Q: What does RPBE ΔSCF on r2SCAN+rVV10 geometries give for a surface W atom (bonded to H and 10 W, and to C and Ga of the adsorbate; 0.1 Å above the adsorbate-free surface's top heavy atom; one of 2 alike) beside intact adsorbed GaMe3 on bare W(110) (coverage 0.88 per nm²) (remark: its lab check passed, but had no case like this; at best metastable, as a reacted form is lower)?
A: The core-level W 4f7/2 binding energy (from the Fermi level, calibrated to one measured line) is 31.32 eV and the core-level W 4f7/2 binding-energy shift (relative to the substrate's own line) is -0.08 eV.

Q: What does r2SCAN give for a pair made of yttrium incorporated on the hafnium sublattice and carbon incorporated on the oxygen sublattice in ordered Hf₀.₅Zr₀.₅O₂ [Pc, #7] (polar o-phase, (001) planes stacked Hf/Zr/Hf/Zr, q = +1, O site with 2 × d(Zr–O) of 2.04–2.16 Å and 1 × d(Hf–O) of 2.13 Å) (remark: such values missed their lab check)?
A: The initial-state O 1s binding-energy shift from the perfect crystal (one atom 2.9 Å from the defect's centre) is -0.22 eV, the initial-state O 1s binding-energy shift from the perfect crystal (one atom 3.0 Å from the defect's centre) is 0.19 eV, the initial-state O 1s binding-energy shift from the perfect crystal (one atom 3.3 Å from the defect's centre, the lower in value of 2 sorts there) is 0.15 eV, the initial-state O 1s binding-energy shift from the perfect crystal (one atom 3.3 Å from the defect's centre, the higher in value of 2 sorts there) is 0.37 eV, the initial-state O 1s binding-energy shift from the perfect crystal (one atom 3.6 Å from the defect's centre) is -0.16 eV and the initial-state O 1s binding-energy shift from the perfect crystal (one atom 3.9 Å from the defect's centre) is 0.07 eV.

Task: estimate the HSE06 result for Nb on Be's site in wurtzite BeO [P63mc].
Answer: highest stable charge 3 e and lowest stable charge -4 e

Task: estimate the rev-vdW-DF2 result for IrO(CH₂CHCHCH₂)(a) → IrO(a) + CH₂CHCHCH₂(a) on the iridium (100) surface (remark: this method missed its lab check; the surface itself rearranges; only an estimate, as no saddle converged).
Answer: activation barrier from the adsorbed reactant 1.02 eV

Task: estimate the r2SCAN+rVV10//rev-vdW-DF2 result for the reaction CH3* → CH2* + H* on Si-terminated CoSi2(111) precovered with 5.4 CH3 per nm² (slab area 1.12 × 10⁻¹⁴ cm² per cell) (remark: not checked against measurements; the surface itself rearranges; the layer rearranges into a lower form than its reference).
Answer: reaction energy (each species adsorbed separately) 0.69 eV

Task: estimate the PBEsol on HSE06 geometries result for Sc on Hf's site next to Si on Hf's site in HfO2 [Pca21] (charge 0, spin 1/2, about C1 symmetry, nucleus: Si with 6 O at 1.77 to 1.87 Å, part of the defect, 1.77 Å from the atom with the most spin) (remark: a lower, rearranged state exists; the electron may be partly the host's own; the isotropic part lacks core polarization).
Answer: isotropic ²⁹Si hyperfine coupling a 28.6 MHz and axial ²⁹Si hyperfine coupling b (A∥ = a + 2b) -0.52 MHz

Task: estimate the PBEsol ΔSCF on HSE06 geometries result for a Si atom (bonded to 1 H at 1.48 Å and 3 Si at 2.34 to 2.35 Å; bonded to the added H; 5.0 Å into the Si from the interface) at a Si vacancy with added 4 H (charge 0; 3.4 Å into the Si from the interface) in a stack of model structure 3 for the SiO₂-on-Si(001) system (remark: atoms' shifts narrowly missed their lab check; one small model of the interface; the frozen core made Si's shifts 12% too large in test molecules).
Answer: core-level Si 2p binding-energy shift (relative to the same atom without the defect) -0.13 eV, initial-state part of the Si 2p shift (relative to the same atom without the defect) -0.29 eV and final-state (screening) part of the Si 2p shift (relative to the same atom without the defect) 0.16 eV

Task: estimate the r2SCAN+rVV10 result for tetragonal (P4mm) KNbO₃(001) sandwiched between short-circuited Pt(001) electrodes (16 cation planes thick, ending in NbO2 below and KO above, fcc Pt strained to fit the film, abrupt single-domain model, polarized toward the top interface, at the interface that the polarization points away from) (remark: not checked against measurements).
Answer: distance from the film's outermost cations to the electrode's first plane 2.21 Å, buckling of the electrode's first plane 0.00 Å, Bader charge of the nearer half of the electrode -0.45 e/nm², mean Bader charge of the film's outermost O -1.14 e and greatest height of the film's O beyond its outermost cations 0.03 Å